DFT results

- Sc₂MnC₂ (#12): r²SCAN E_f -0.48 eV/atom